amorphous 2:1:3 indium-gallium-zinc oxide, O atom (of those within 4 Å) whose 1s level changes most at an O vacancy holding one H (charge -1; with two electrons trapped on metals)
functional: HSE06 ΔSCF on r²SCAN geometries
remark: not checked against measurements; a learned potential made the glass; most sites may ionize in a larger cell; some sites aren't minima in HSE06; some sites include a lasting rearrangement of the glass; most sites are probably less stable than at charge +1
scatter (1σ) of the core-level O 1s binding-energy shift (over 25 sites): 0.44 eV